According to r2SCAN meta-GGA, a (001) slab of tungsten digermanide [Pnma, orthorhombic] (8.5 Å film) has a WF of 4.1 eV.
At the HSE06 hybrid DFT level, the (010) surface of LaScC [Pmmn] (18.3 Å film) (remark: doubtful: it includes the strain energy of another functional's geometry) shows a specific surface energy of 0.9 J/m².
According to DFT (PBEsol), a (11-20) slab of MgCd3S2Se2 [R3m, rhombohedral] (8.4 Å film) has a specific surface energy of 0.4 J/m².
According to HSE12s, the (010) surface of SrPdNiGa5 [Imm2] (10.7 Å film) has a calculated band gap E_g of 0.0 eV.
According to HSE06 hybrid DFT, a (100) slab of YRh2Sn [I4/mmm, tetragonal] (11.1 Å film) has a calculated band gap E_g of 0.0 eV.
At the HSE06 hybrid DFT level, a (11-20) slab of corundum-type gallium sesquioxide (5.0 Å film) shows an average nearest-neighbor distance of 1.873 angstrom, a slab thickness between the outermost nuclei of 4.323 angstrom and a minimum interatomic distance of 1.802 angstrom.
According to TASK, the (100) surface of HfGeO4 [P4/nbm] (5.1 Å film) has a conduction band minimum below the vacuum level of 2.2 eV.
At the DFT (PBEsol) level, the (111) surface of Rb2WBr6 [Fm-3m] (6.0 Å film) shows a WF of 4.1 eV.